Computed values

According to r²SCAN, silver bismuth fluoride (Ag5Bi2F12) [No. 12] has a μ_0M_s of 0.043 T. At the r²SCAN level, intermetallic MgAgAu4 [No. 12] shows a density of states at the Fermi energy including spin-orbit interaction of 0.27 per eV per atom. At the r²SCAN level, intermetallic Ag2Au2Zn3 [No. 12] shows a Bader volume averaged over Ag sites of 16.5 Å³, a Bader volume averaged over Au sites of 20.6 Å³ and a Bader volume averaged over Zn sites of 12.5 Å³. According to r²SCAN, intermetallic Cu7Sn [No. 225] has a DOS at the Fermi level of 0.24 per eV per atom. According to r2SCAN+U, strontium scandium vanadium oxide (Sr3ScV2O9) [No. 164] has a μ_0M_s of 0.065 T and an electron spin polarisation at εF of 100 %. At the r²SCAN level, sodium cobalt plutonium oxide (NaCoPu2O8) [No. 65] shows a Pu–O nearest-neighbor distance of 1.86 Å, a Co–O nearest-neighbor distance of 1.96 Å and a Na–O nearest-neighbor distance of 2.14 Å. At the r²SCAN level, lithium bismuth scandium sulfide (Li3Bi2ScS6) [No. 12] shows a formation energy per atom of -1.23 eV/atom. According to r²SCAN, intermetallic MgCu2Au6 [No. 12] has a Bader volume averaged over Mg sites of 5.3 Å³, a Bader volume averaged over Cu sites of 12.2 Å³ and a Bader volume averaged over Au sites of 19.3 Å³. According to r2SCAN+rVV10, cesium dysprosium zinc selenide (CsDyZnSe3) [No. 63] has an elastic modulus c11 of 72.3 GPa, an elastic modulus c12 of 16.5 GPa, an elastic modulus c13 of 11.9 GPa, an elastic modulus c22 of 38.8 GPa, an elastic modulus c23 of 12.2 GPa and an elastic modulus c33 of 89.2 GPa. At the r²SCAN level, Cs2ZnOs(CN)6 [No. 225] shows a cell volume per atom of 18.7 Å^3/atom. At the r²SCAN level, yttrium gold silicide (Y2AuSi3) [No. 69] shows an unscreened Drude plasma energy of 2.96 eV, a minimum unscreened plasma energy over polarizations of 2.86 eV, a first (lowest) plasmon energy of 15.60 eV, an absorptance averaged over the solar spectrum in the opaque limit of 49 %, a luminous transmittance of a 10 nm thick film of 21 % and a width of the energy range where the principal components of Re ε differ in sign of 0.00 eV. At the r2SCAN+U level, CuPtAsO6 [No. 15] shows a site-projected magnetic moment of Cu of 0.77 μB and a site-projected magnetic moment of Pt of 0.21 μB. At the r²SCAN level, calcium phosphide (CaP3) [No. 2] shows an elastic modulus c45 of -8.6 GPa, an elastic modulus c46 of 10.2 GPa and an elastic modulus c56 of 6.2 GPa. At the r²SCAN level, Ru5IrGa6 [Immm] shows an absorption cross section per particle volume (C_abs/V) for a small sphere immersed in water, 400 to 700 nm of 18 μm²/μm³ and an absorption cross section per particle volume (C_abs/V) for a small sphere immersed in water, 700 to 1350 nm of 11 μm²/μm³. According to r2SCAN+U, aluminum chromium oxide (AlCr3O6) [No. 164] has an Al–O nearest-neighbor distance of 1.79 Å and a Cr–O nearest-neighbor distance of 1.89 Å. At the r²SCAN level, intermetallic Ta2CrFe3 [No. 166] (remark: metallic, and in good metals electrons carry most of the heat) shows a bulk modulus divided by modulus of rigidity of 1.95, a longitudinal sound velocity of 5.28 km/s, a shear sound velocity of 2.91 km/s, a mean sound speed of 3.25 km/s, a Debye temperature θD of 407 K and a minimal lattice thermal conductivity (k_min) of 1.1 W/(m K). According to r²SCAN, cesium lanthanum yttrium oxide (Cs4La3YO8) [No. 166] has an Y–O nearest-neighbor distance of 2.36 Å, a La–O nearest-neighbor distance of 2.44 Å and a Cs–O nearest-neighbor distance of 3.10 Å. According to r²SCAN, La5YN5 [C2/m] has a Fermi-level DOS projected onto La 5d orbitals (per eV per La atom) of 0.48, a Fermi-level DOS projected onto La 4f orbitals (per eV per La atom) of 0.055, a Fermi-level DOS projected onto Y 4d orbitals (per eV per Y atom) of 0.24 and a Fermi-level DOS projected onto N 2p orbitals (per eV per N atom) of 0.060. According to r²SCAN, cesium lanthanum niobium oxide (Cs3LaNb2O8) [No. 164] has a mean Bader effective charge QB of Cs of 0.86 e, a mean Bader effective charge QB of La of 2.23 e, a mean Bader effective charge QB of Nb of 2.63 e and a mean Bader effective charge QB of O of -1.26 e. At the r²SCAN level, scandium gallium oxide (Sc3GaO) [No. 221] shows a Bader volume averaged over Sc sites of 12.2 Å³, a Bader volume averaged over Ga sites of 33.3 Å³ and a Bader volume averaged over O sites of 11.6 Å³. According to r²SCAN, CuGa2 [Fm-3m] has a Bader volume averaged over Cu sites of 14.8 Å³ and a Bader volume averaged over Ga sites of 16.4 Å³. At the r²SCAN level, Tl3MnSb2S6 [P-1] shows a cell volume per atom of 25.1 Å^3/atom. At the r²SCAN level, intermetallic Nb6W [No. 148] (remark: metallic, and in good metals electrons carry most of the heat) shows a bulk modulus divided by modulus of rigidity of 6.67, a longitudinal sound velocity of 4.79 km/s, a shear sound velocity of 1.69 km/s, a mean sound speed of 1.92 km/s, a Debye temperature θD of 220 K and a minimal lattice thermal conductivity (k_min) of 0.67 W/(m K). According to r2SCAN+U+rVV10, potassium strontium titanium bromide (KSrTiBr6) [No. 9] has an electron density-of-states effective mass of 8.8 m0, a conduction band effective density of states Nc at 300 K of 6.5e+20 cm⁻³, a gap to the next-higher conduction band in the same spin channel of 0.00 eV, an energy of the opposite-spin conduction band minimum above the CBM of 0.67 eV, a hole effective mass mp* of 12 m0 and a density-of-states mass md* for holes of 5.5 m0.